LAK on r²SCAN geometries gives a Ga atom (with a share of the trapped electrons; neighbours O at 1.88, 1.97 and 2.03 Å; nearest metal Zn at 2.71 Å; 1.57 Å from the defect) at an O vacancy (charge 0; the missing O was bonded to 1 In, 1 Ga and 1 Zn; nearest metals Ga at 1.6 Å, Zn at 1.8 Å, In at 2.5 Å, Zn at 3.2 Å and Ga at 3.3 Å) in a-InGaZnO (In:Ga:Zn = 1:2:1) (remark: such values missed their lab check; a learned potential made the glass) a ⁷¹Ga NMR quadrupolar coupling parameter C_Q of -27.1 MHz and a ηQ of 0.55.